Simulation summary

PbLaO2Cl (I4mm) was studied in r2SCAN, of the electrons alone, at long wavelengths, where its refractive index equals 2.082 and its birefringence equals 0.099. Within r2SCAN, of the electrons alone, at long wavelengths, sulvanite Cu3VS4 (P-43m, no. 215) is found to have a refractive index of 2.613 and a birefringence of 0.000. Within r2SCAN, of the electrons alone, at long wavelengths, RbTiF5 (Pmma) is found to have a refractive index of 1.523 and a birefringence of 0.037. Within r2SCAN, of the electrons alone, at long wavelengths, CsTaB2O6 (Cm) is found to have a refractive index of 1.796 and a birefringence of 0.033. Within r2SCAN, of the electrons alone, GeSi2C3 (Cmc21, no. 36) is found to have a refractive index of 2.639 and a birefringence of 0.054. Within r2SCAN, of the electrons alone, at long wavelengths, Hg2Ta2O7 (C2/c) is found to have a refractive index of 2.439 and a birefringence of 0.138. Li2CaSnSe4 (I-42m, no. 121) was studied in r2SCAN, of the electrons alone, at long wavelengths, where its refractive index equals 2.373 and its birefringence equals 0.066. Within r2SCAN, of the electrons alone, at long wavelengths, K2CdSnS4 (I-4, no. 82) is found to have a refractive index of 2.048 and a birefringence of 0.092. Within PBEsol, of the electrons alone, at long wavelengths, ScNiAs (F-43m, no. 216) is found to have a refractive index of 4.167 and a birefringence of 0.000. Within r2SCAN, of the electrons alone, FePTe (P21/c) is found to have a refractive index of 4.517 and a birefringence of 0.289. Within r2SCAN, of the electrons alone, at long wavelengths, NaCa4(BO3)3 (P1, no. 1) is found to have a refractive index of 1.699 and a birefringence of 0.056. Within r2SCAN, of the electrons alone, NaLiWO4 (Cc, no. 9) is found to have a refractive index of 1.584 and a birefringence of 0.014.